amorphous InGaZnO4 with a low mass density of 5.53 g cm⁻³, O atom (bonded to 1 In, 1 Ga and 1 Zn; to 2 In, 1 Ga and 1 Zn without the defect; 3.95 Å from the defect) at interstitial H (charge +1; as a hydroxyl; nearest metals In at 2.6 Å, In at 2.6 Å, Ga at 2.8 Å, Zn at 3.1 Å and In at 3.1 Å) / DFT (r2SCAN) (remark: such values missed their lab check; a learned potential made the glass; includes a lasting rearrangement of the glass) / quadrupole coupling C_Q of ¹⁷O: 4.15 MHz / field-gradient asymmetry η: 0.83